## MgInAs (R-3m, rhombohedral)
r2SCAN+rVV10 results
unscreened free-carrier plasma energy ħω_p: 2.46 eV
lowest bare plasma energy over all polarisations: 2.14 eV
lowest volume plasmon energy Ep: 0.63 eV
interband absorption onset energy: 1.07 eV
energy width of the transparent range above the plasmon: 0.44 eV
solar absorptance αs (opaque): 53 %